{"compound": "Ca3Al2As4", "space_group": "C2/c", "method": "r2SCAN+rVV10", "Pekar factor 1/ε_∞ − 1/ε_0 for hot-carrier cooling": 0.0578}